F diffusion along the Σ3 (110) twist grain boundary in bcc W / RPBE (remark: the same calculation in r2SCAN missed its lab check) / fluorine interstitial migration energy in the [1-12] direction: 0.65 eV / fluorine interstitial migration energy in the [1-1-1] direction: 0.70 eV